Calculated properties

Ta4Co7Ag (R-3m) by EAM (force field) -> elastic stiffness constant C44 52.36 GPa, isotropic Poisson ratio (VRH) 0.355, longitudinal wave speed cL in a polycrystal 4.560 km s⁻¹, vt (polycrystal) 2.162 km s⁻¹, Debye temperature from elastic wave velocities 302.6 K
Sc3AlN4 (P2/m) by optB88-vdW -> atomic volume 10.8 Å³ per atom